| Formula | System | Theory | Remark | Quadrupole coupling C_Q of ⁷¹Ga [MHz] |
|---|---|---|---|---|
| amorphous Ga2O3 (a-Ga2O3) | Ga atom (bonded to 5 O at 1.81 to 2.18 Å), pristine, quenched model 8 | r2SCAN with semicore states | such values missed their lab check; a learned potential made the glass | -14.4 |